When a C atom (in C2H3Cl2HfO2; bonded to 2 O and C) of the adsorbed product of the step O-HfCl3* + AcOH → O-HfCl2(OAc)* + HCl (earlier: HfCl4 binds at O-H and loses Cl as HCl) on low-cristobalite SiO₂ (101) facet terminated by single silanols at 4.9/nm² (0.61 nm⁻² coverage) is calculated with PBEsol ΔSCF on r2SCAN+rVV10 geometries (remark: its lab check passed, but had no case like this; the product may have lower forms; less sure, as electrons probably drifted into a level that the hole pulls down), the C 1s core ionization energy (relative to the vacuum level of the surface with no adsorbate, calibrated using one experimental peak) is 294.81 eV. We ran r2SCAN ΔSCF on r2SCAN+rVV10 geometries on a C atom (in a molecule with no bond to the surface; bonded to H, 2 C and Ru; one of 8 alike) of intact adsorbed Ru(EtCp)2 on amorphous HfO₂ surface with OH at an areal density of 6.7 nm⁻² (0.84 nm⁻² coverage) (remark: its lab check passed, but had no case like this; one small patch, and a learned potential made the glass) and found that its C 1s core ionization energy (relative to the vacuum level of the surface with no adsorbate, calibrated using one experimental peak) is 289.15 eV.